Computed values

crystal & symmetry & functional & result \\
\hline
intermetallic La3Ni7Ga4 & C2/m & DFT (r2SCAN) & n(La 5d) per atom summed over filled states 2.4; EF-referenced center of mass of the occupied La 5d partial DOS -2.73 eV; n(La 4f) per atom summed over filled states 0.2; EF-referenced center of mass of the occupied La 4f partial DOS -1.64 eV; n(Ni 3d) per atom summed over filled states 8.9; EF-referenced center of mass of the occupied Ni 3d partial DOS -1.82 eV \\
intermetallic La2Au3Zn4In & P-4m2 & DFT (r2SCAN) & n(Zn 3d) per atom summed over filled states 10; EF-referenced center of mass of the occupied Zn 3d partial DOS -7.45 eV; n(In 5s) per atom summed over filled states 1.4; EF-referenced center of mass of the occupied In 5s partial DOS -5.76 eV; n(In 5p) per atom summed over filled states 2.9; EF-referenced center of mass of the occupied In 5p partial DOS -2.75 eV \\
lanthanum yttrium selenide LaYSe2 & R-3m & r2SCAN+rVV10 & n(La 5d) per atom summed over filled states 2.2; n(La 4f) per atom summed over filled states 0.2; EF-referenced center of mass of the occupied La 4f partial DOS -2.20 eV; n(Y 4d) per atom summed over filled states 2.1; n(Se 4p) per atom summed over filled states 4.5; EF-referenced center of mass of the occupied Se 4p partial DOS -4.85 eV \\
barium zinc silicide Ba3ZnSi2 & P2_1/c & DFT (r2SCAN) & n(Ba 5p) per atom summed over filled states 6.0; normalized first moment of the occupied Ba 5p projected density of states about the VBM -13.96 eV; n(Zn 3d) per atom summed over filled states 10; normalized first moment of the occupied Zn 3d projected density of states about the VBM -7.22 eV; n(Si 3p) per atom summed over filled states 4.3; normalized first moment of the occupied Si 3p projected density of states about the VBM -1.13 eV \\
intermetallic Y2CuAg & P4/mmm & DFT (r2SCAN) & n(Y 4d) per atom summed over filled states 2.2; EF-referenced center of mass of the occupied Y 4d partial DOS -1.87 eV; n(Cu 3d) per atom summed over filled states 9.7; EF-referenced center of mass of the occupied Cu 3d partial DOS -3.09 eV; n(Ag 4d) per atom summed over filled states 9.7; EF-referenced center of mass of the occupied Ag 4d partial DOS -5.28 eV \\
intermetallic Ir5CuGa4 & P4/mmm & DFT (r2SCAN) & n(Ga 4p) per atom summed over filled states 2.2; EF-referenced center of mass of the occupied Ga 4p partial DOS -5.29 eV \\
yttrium copper indium selenide Y2CuInSe4 & Cmcm & r2SCAN+rVV10 & n(Se 4p) per atom summed over filled states 4.7; normalized first moment of the occupied Se 4p projected density of states about the VBM -3.31 eV \\
intermetallic ScTiCu4Al2 & I4_1/amd & DFT (r2SCAN) & n(Al 3p) per atom summed over filled states 2.9; EF-referenced center of mass of the occupied Al 3p partial DOS -3.32 eV \\
niobium tungsten boride NbWB3 & Cmcm & DFT (r2SCAN) & n(Nb 4d) per atom summed over filled states 4.1; EF-referenced center of mass of the occupied Nb 4d partial DOS -4.63 eV; n(W 5d) per atom summed over filled states 4.9; EF-referenced center of mass of the occupied W 5d partial DOS -4.28 eV; n(B 2p) per atom summed over filled states 2.5; EF-referenced center of mass of the occupied B 2p partial DOS -6.17 eV \\
Sr2NiZnGa2 & Ibam & DFT (r2SCAN) & n(Ga 4p) per atom summed over filled states 3.1; EF-referenced center of mass of the occupied Ga 4p partial DOS -1.92 eV \\
iron oxide Fe17O18 & P-1 & r2SCAN+U & n(Fe 3d) per atom summed over filled states 6.1; normalized first moment of the occupied Fe 3d projected density of states about the VBM -3.84 eV; n(O 2p) per atom summed over filled states 5.3; normalized first moment of the occupied O 2p projected density of states about the VBM -4.27 eV \\
CaAgScS3 & Cmcm & DFT (r2SCAN) & n(Ag 4d) per atom summed over filled states 9.7; normalized first moment of the occupied Ag 4d projected density of states about the VBM -4.26 eV; n(Sc 3d) per atom summed over filled states 1.6; n(S 3p) per atom summed over filled states 5.0; normalized first moment of the occupied S 3p projected density of states about the VBM -2.67 eV \\
ZrNbP & Pnma & DFT (r2SCAN) & n(Zr 4d) per atom summed over filled states 3.1; EF-referenced center of mass of the occupied Zr 4d partial DOS -2.57 eV; n(Nb 4d) per atom summed over filled states 4.4; EF-referenced center of mass of the occupied Nb 4d partial DOS -2.61 eV; n(P 3p) per atom summed over filled states 3.6; EF-referenced center of mass of the occupied P 3p partial DOS -4.71 eV \\
intermetallic ZrNi2Ga4 & Pnma & DFT (r2SCAN) & n(Zr 4d) per atom summed over filled states 3.2; EF-referenced center of mass of the occupied Zr 4d partial DOS -2.51 eV; n(Ni 3d) per atom summed over filled states 8.9; EF-referenced center of mass of the occupied Ni 3d partial DOS -2.22 eV; n(Ga 4s) per atom summed over filled states 1.1; EF-referenced center of mass of the occupied Ga 4s partial DOS -6.94 eV \\
Ba2InUO6 & I4/m & r2SCAN+U & n(Ba 5p) per atom summed over filled states 5.9; normalized first moment of the occupied Ba 5p projected density of states about the VBM -11.95 eV; n(In 5s) per atom summed over filled states 0.6; normalized first moment of the occupied In 5s projected density of states about the VBM -5.92 eV; n(In 5p) per atom summed over filled states 0.7; normalized first moment of the occupied In 5p projected density of states about the VBM -4.02 eV \\
intermetallic WRh4Pt7 & P-1 & DFT (r2SCAN) & n(W 5d) per atom summed over filled states 4.7; EF-referenced center of mass of the occupied W 5d partial DOS -3.84 eV; n(Rh 4d) per atom summed over filled states 8.2; EF-referenced center of mass of the occupied Rh 4d partial DOS -2.78 eV; n(Pt 5d) per atom summed over filled states 8.9; EF-referenced center of mass of the occupied Pt 5d partial DOS -3.89 eV \\
intermetallic Ca2Pd7In12 & P-6 & DFT (r2SCAN) & n(Pd 4d) per atom summed over filled states 9.4; EF-referenced center of mass of the occupied Pd 4d partial DOS -3.29 eV; n(In 5s) per atom summed over filled states 1.1; EF-referenced center of mass of the occupied In 5s partial DOS -5.81 eV; n(In 5p) per atom summed over filled states 2.1; EF-referenced center of mass of the occupied In 5p partial DOS -3.28 eV \\
yttrium rhodium indium germanide Y2Rh5InGe2 & P4/mbm & DFT (r2SCAN) & n(Y 4d) per atom summed over filled states 2.0; EF-referenced center of mass of the occupied Y 4d partial DOS -3.19 eV; n(Rh 4d) per atom summed over filled states 8.4; EF-referenced center of mass of the occupied Rh 4d partial DOS -2.83 eV; n(In 5s) per atom summed over filled states 1.1; EF-referenced center of mass of the occupied In 5s partial DOS -6.45 eV \\
yttrium manganese germanide Y3Mn2Ge7 & Cmmm & DFT (r2SCAN) & n(Y 4d) per atom summed over filled states 2.1; EF-referenced center of mass of the occupied Y 4d partial DOS -2.88 eV; n(Mn 3d) per atom summed over filled states 5.9; EF-referenced center of mass of the occupied Mn 3d partial DOS -2.41 eV; n(Ge 4s) per atom summed over filled states 1.4; EF-referenced center of mass of the occupied Ge 4s partial DOS -8.71 eV \\
SrThP2 & R-3m & r2SCAN+rVV10 & n(Th 6d) per atom summed over filled states 2.5; n(Th 5f) per atom summed over filled states 0.5; normalized first moment of the occupied Th 5f projected density of states about the VBM -0.86 eV; n(P 3p) per atom summed over filled states 4.2; normalized first moment of the occupied P 3p projected density of states about the VBM -1.31 eV \\
TiSn2O6 & P42/mnm & DFT (r2SCAN) & n(O 2p) per atom summed over filled states 5.0; normalized first moment of the occupied O 2p projected density of states about the VBM -2.59 eV \\
BaCuAsF & P4/nmm & DFT (r2SCAN) & n(Ba 5p) per atom summed over filled states 6.0; EF-referenced center of mass of the occupied Ba 5p partial DOS -13.11 eV; n(Cu 3d) per atom summed over filled states 9.7; EF-referenced center of mass of the occupied Cu 3d partial DOS -3.10 eV; n(As 4s) per atom summed over filled states 1.8; EF-referenced center of mass of the occupied As 4s partial DOS -10.89 eV \\
KHg(BC3N3)(CN) & P2_1/c & DFT (r2SCAN) & n(C 2p) per atom summed over filled states 2.5; normalized first moment of the occupied C 2p projected density of states about the VBM -3.60 eV; n(N 2p) per atom summed over filled states 3.6; normalized first moment of the occupied N 2p projected density of states about the VBM -2.76 eV \\
C30H24F8N4O8 & P-1 & r2SCAN+rVV10 & n(N 2p) per atom summed over filled states 3.2; normalized first moment of the occupied N 2p projected density of states about the VBM -5.58 eV; n(F 2p) per atom summed over filled states 5.2; normalized first moment of the occupied F 2p projected density of states about the VBM -6.40 eV \\